nitromagnesite (Mg(NO3)2·6H2O) by r2SCAN+rVV10 => m*_DOS (electrons) 16 m₀, electron effective density of states (Nc) at room temperature 1.7e+21 cm⁻³, energy separation to the next conduction band 0.00 eV, effective mass of a hole (m*h) 28 m₀, hole DOS mass mdh 14 m₀, NV (300 K) 1.3e+21 cm⁻³